Computed values

When HfNi$_6$Ge in P$\bar{6}$m2 is calculated with MACE-MPA-0 (machine-learned potential), the K$_0$ is 171 GPa.
We ran PET-OMAD-S (machine-learned potential) on Hf2In in P63/mmc and found that its K$_0$ is 108 GPa.
When Sr$_3$CaSe$_4$ in Pm$\bar{3}$m is calculated with PET-OMAD-S (machine-learned potential), the K$_0$ is 49 GPa.
We ran PBEsol on Zr8SeS3 in Imm2 and found that its K$_0$ is 125 GPa.
When Sr2AlVO6 in Fm-3m is calculated with LDA, the K$_0$ is 198 GPa.
When Mg$_3$ZnSi$_2$O$_8$ in R$\bar{3}$m is calculated with rigid-ion Morse (force field), the K$_0$ is 186 GPa.
When InAlSe$_2$ in C2/c is calculated with PET-OMat-S (machine-learned potential), the K$_0$ is 14 GPa.
When Y$_2$Cu$_3$Zn in R$\bar{3}$m is calculated with PBEsol, the K$_0$ is 92 GPa.
We ran r2SCAN on Cu2P in Fm-3m and found that its K$_0$ is 130 GPa.
We ran PBEsol on K6H4IBr in C2/m and found that its K$_0$ is 13 GPa.
When CsK4Cl5 in Immm is calculated with PET-OMat-S (machine-learned potential), the K$_0$ is 15 GPa.
When MgGeSnS$_3$ in P3m1 is calculated with PBEsol, the K$_0$ is 70 GPa.
When Rb$_4$AuBr$_3$ in Cmmm is calculated with PET-OMat-S (machine-learned potential), the K$_0$ is 10 GPa.
We ran PET-MAD-S 1.6 (machine-learned potential) on CdIn$_2$PbCl$_6$ in R3 and found that its K$_0$ is 21 GPa.
When Ga$_2$AlBAs$_4$ in I$\bar{4}$2m is calculated with GFN1-xTB (tight binding), the K$_0$ is 75 GPa.
We ran PET-OMat-S (machine-learned potential) on HfTa$_3$Nb$_4$ in P4/mmm and found that its K$_0$ is 158 GPa.
We ran PET-OMat-S (machine-learned potential) on Y$_2$Zn$_2$Te in P$\bar{6}$m2 and found that its K$_0$ is 60 GPa.
When Ga$_3$BP$_4$ in P$\bar{4}$m2 is calculated with PBEsol, the K$_0$ is 99 GPa.
When MgBe$_3$O$_4$ in Cm is calculated with PBEsol, the K$_0$ is 179 GPa.
When TiAs$_2$O$_6$ClF in P3 is calculated with SevenNet-l3i5+D3(BJ) (machine-learned potential), the K$_0$ is 16 GPa.
When LiLu$_2$AuO$_2$Te$_2$ in P$\bar{4}$m2 is calculated with MACE-MPA-0 (machine-learned potential), the K$_0$ is 60 GPa.
When Cs$_3$Ga$_3$Sb$_2$AsH$_3$ in R3 is calculated with PET-MAD-S 1.6 (machine-learned potential), the K$_0$ is 29 GPa.
We ran PBEsol on Fe$_2$Pt$_3$Co in C2/m and found that its K$_0$ is 235 GPa.
We ran PBEsol on Ni$_8$B$_3$C in P422 and found that its K$_0$ is 281 GPa.